Calculated properties

1. intermetallic HfZr₂Ag (P4/mmm), (110) slab, film thickness 4.4 Å: r2SCAN+D3(BJ)-ATM specific surface energy 1.80 J m-2
2. Y3GaSi3 (Imm2), (010) surface, 10.4 Å film: HISS (remark: doubtful: it includes the strain energy of another functional's geometry) specific surface energy 1.63 J m-2
3. Mn2CuAs2O8 (P-1), (001) surface, 6.2 Å film: DFT (PBEsol) specific surface energy 0.37 J m-2
4. intermetallic ScZr₂Co (Pnma), (100) slab, film thickness 9.2 Å: DFT (PBEsol) specific surface energy 1.92 J m-2
5. lithium thallium manganese bromide (Li₂TlMnBr₆) (P-1), (100) slab, film thickness 10.4 Å: DFT-LDA (remark: doubtful: it includes the strain energy of another functional's geometry) specific surface energy 0.26 J m-2
6. intermetallic Sc₃Pt₂Ga₃ (P-62m), (10-10) slab, film thickness 12.2 Å: MACE-MPA-0 (machine-learned potential) specific surface energy 1.42 J m-2
7. CoCu₂Sr₂O₂Se₂ (I4/mmm), (100) slab, film thickness 5.8 Å: DFT (PBEsol) specific surface energy 0.89 J m-2
8. strontium tantalum fluoride (SrTaF₇) (P2₁/m), (010) slab, film thickness 3.6 Å: r2SCAN+rVV10+SOC specific surface energy 0.48 J m-2
9. Au2Cu (I4/mmm), (001) surface, 16.5 Å film: MACE-MPA-0 (machine-learned potential) specific surface energy 0.65 J m-2
10. gadolinium telluride (GdTe₂) (P4/nmm), (100) slab, film thickness 8.8 Å: PBEsol+SOC specific surface energy 0.54 J m-2
11. niobium titanium carbide (NbTi₂C₃) (P-3m1), (10-10) slab, film thickness 10.7 Å: r2SCAN+SOC specific surface energy 3.81 J m-2
12. indium gallium aluminum arsenide (In₂GaAl₂As₅) (Imm2), (010) slab, film thickness 8.3 Å: PET-OMAD-S (machine-learned potential) specific surface energy 0.63 J m-2
13. intermetallic Ta₂Mo (I4/mmm), (110) slab, film thickness 9.1 Å: HSE06 hybrid DFT (remark: doubtful: it includes the strain energy of another functional's geometry) specific surface energy 2.75 J m-2
14. Pb₃Mg₂S₃Se₂ (R-3m), (11-20) slab, film thickness 6.0 Å: rSCAN (remark: doubtful: it includes the strain energy of another functional's geometry) specific surface energy 0.59 J m-2
15. Pt2Cu (Cmcm), (100) surface, 5.6 Å film: MEAM (force field) specific surface energy 1.99 J m-2
16. sodium lithium cobalt hydride (Na₂LiCoH₆) (P-3m1), (11-20) slab, film thickness 5.0 Å: DFT-LDA (remark: doubtful: it includes the strain energy of another functional's geometry) specific surface energy 0.46 J m-2